At the DFT-LDA level, Y2ZrN3 (P-3m1) (at 12 GPa) shows a cell volume per atom of 12.4 Å³ per atom.

At the PET-MAD-S 1.6 (machine-learned potential) level, TiRu4 (I4/m) shows a lowest optical phonon frequency at Γ (imaginary shown as negative) of 119.2 cm-1.

At the DFT (PBEsol) level, Ta2W4Ru (R-3m) shows a lowest optical phonon frequency at Γ (imaginary shown as negative) of 130.4 cm-1, a phonon contribution to the basal-plane electrical resistivity at 300 K of 21.92 μΩ cm, a ρc (phonon-limited, 300 K) of 12.67 μΩ cm, a λep of 0.427 and an electron mean free path at 300 K of 7.224 nm.

According to HISS, Nb3B4 (Immm) (+1.5% shear strain between [010] and [001]) has an average DOS within approximately ±0.2 eV of the Fermi level of 0.236 states/eV per atom, a strain-induced change in total energy of 1.915 meV/atom and a σ_shear of 4.028 GPa.

At the r2SCAN meta-GGA level, TaNbCu3Ru3 (P4mm) (on the lattice of TaNbCu3Al3) shows an average DOS within approximately ±0.2 eV of the Fermi level of 0.734 states/eV per atom.

According to r2SCAN meta-GGA, ScGaAl2N4 (P-42m) (+1.5% biaxial strain in the (001) plane) has a strain-induced change in total energy of 3.374 meV/atom and a mean in-plane stress σ∥ (positive = tensile) of 3.079 GPa.

According to DFT (PBEsol), zinc-blende AlP (F-43m) has an E_f of -0.57 eV atom⁻¹. When it is measured, the formation enthalpy is -39.8 kcal/mol (298 K).

According to r2SCAN meta-GGA, Ga4As3Bi (Amm2) has an E_f of -0.29 eV atom⁻¹.

At the r2SCAN meta-GGA level, Ca2YS3 (P-3m1) (+3% uniaxial strain along [0001], other dimensions held) (remark: without LO-TO splitting) shows a top zone-centre optical mode of 296 cm-1.

According to HSE06 hybrid DFT, ordered Sn0.25Ge0.125Si0.625 (Cmm2) has a theoretical bandgap of 0.70 eV.

According to r²SCAN+rVV10, TlNiF6 (R-3) has a net spin moment of 0.12 Bohr magnetons per atom.

According to DD-RSH-CAM, Ga2Al3Sb5 (C2) has a theoretical Eg^dir of 1.426 eV.

At the WC level, InYScAl (F-43m) shows an average DOS within approximately ±0.2 eV of the Fermi level of 0.512 states/eV per atom and an average band velocity magnitude at EF of 3.382 10⁵ m/s.

At the DFT-LDA level, BaSrCa2O2Te2 (P3m1) shows a mh* (harmonic average over directions) of 0.753 m_e.

At the DFT (PBEsol) level, HfZrTaNbGe2 (C2/c) shows a longitudinal sound speed in the polycrystalline material of 4.891 km/s, a transverse sound velocity vt of the polycrystalline aggregate of 2.549 km/s and an elastic-constant Debye temperature TD of 323.9 K.

According to DFT (PBEsol), SrLa2Te2F4 (I4/mmm) has a second-order elastic constant C13 of 52.45 GPa, a second-order elastic constant C33 of 103.4 GPa, a second-order elastic constant C44 of 41.92 GPa, a Poisson's ratio from the Hill-averaged bulk and shear moduli of 0.271, a longitudinal sound speed in the polycrystalline material of 4.499 km/s and a transverse sound velocity vt of the polycrystalline aggregate of 2.522 km/s.